Calculations on Sr2ZrSnO6 (Amm2) with rigid-ion Morse (force field) (remark: doubtful) yield a lowest optical phonon at the zone centre (negative if imaginary) of 81.05 cm⁻¹.